Calculated properties

MgNi2F6 [P42/mnm], ion: F, by: vacancy, directions: 3 | a search for hops corrected in HSE06 (with a learned potential, which alone relaxed some or all structures) | F vacancy migration barrier for 3D diffusion (HSE06): 0.847 eV